{"formula": "Li2CuVSe2S2", "sg": "No. 35", "xc": "r2SCAN", "calculated bandgap energy [eV]": 1.31}